Computed values

amorphous SiO2 with 4.1 OH per nm², (cyclopentadienyl)tris(dimethylamido)hafnium adsorbed, 1.45 nm² cell by r²SCAN+rVV10 (remark: one patch of a glass that a learned potential made; the slab has a lower form) => difference in cell dipole moment, after minus before adsorption (positive if its positive end points outward) 0.38 e Å, vibrational zero-point term in the adsorption energy 0.06 eV, harmonic ΔS of adsorption at 250 °C and 1 bar -245 J/(mol K)